DFT-r2SCAN run on ferberite (FeWO4) in P2/c, monoclinic finished: saturation magnetic polarisation Js = 0.00 T, lowest energy among non-FM spin configurations, referenced to FM = -18 meV per magnetic atom
r2SCAN-L run on PaCu2Ga2 in I4/mmm finished: saturation magnetic polarisation Js = 0.00 T, absolute spin polarisation at the Fermi level = 0.00 %